Simulation summary

crystal, space group, method, volume per atom [Å3/atom]
C6H5FN2S2, "P21/c, monoclinic", rVV10, 11
HfNi2Si2, "I4/mmm, tetragonal", r²SCAN, 13